Computed values

1. PbSnO<sub>2</sub> (#25), neutral missing Pb atom (site 1 of 2), 24-atom cell, from the pure elements: SevenNet-l3i5 (machine-learned potential) (remark: doubtful: it includes the strain energy of another functional's geometry) formation energy E<sub>f</sub> 2.01 eV
2. InScN2 (P3m1), Sn substituting for Sc, under -1% of biaxial strain in the (0001) plane, 1 in 9: PBEsol theoretical maximum bandgap in the neighbourhood of the Fermi energy 1.240 eV, theoretical energy separation between the highest filled and lowest empty states 0.000 eV
3. Al<sub>6</sub>AsPN<sub>4</sub> (#8): PBE ΔH<sub>f</sub> -0.96 eV per atom
4. Al<sub>7</sub>P<sub>2</sub>As<sub>2</sub>Sb<sub>3</sub> (#160): PBEsol theoretical maximum bandgap in the neighbourhood of the Fermi energy 0.241 eV, theoretical energy separation between the highest filled and lowest empty states 0.241 eV
5. PdCoSi<sub>4</sub> (#123), Fe atom occupying a Pd lattice site, 1 in 4: LAK (remark: doubtful: it includes the strain energy of another functional's geometry) ΔE<sub>sub</sub> 0.47 eV
6. FeNiCu (#156), (11-20) surface plane, 5.0 Å film: PBEsol work function 4.44 eV
7. ordered PbS<sub>0.5</sub>Se<sub>0.5</sub> (#123), neutral Se antisite on the Pb site (next to 2 S and 4 Se), 32-atom cell: revPBE (remark: doubtful: the moment doesn't fit the electron count, so bands are partly filled on this k-mesh) cell spin magnetic moment 0.667 μ_B, largest local spin magnetic moment μ<sub>spin</sub> 0.252 μ_B
8. IrWO5 (Amm2), (010) surface, 9.8 Å film: PBE (remark: doubtful: it includes the strain energy of another functional's geometry) surface energy γ 0.72 J m⁻²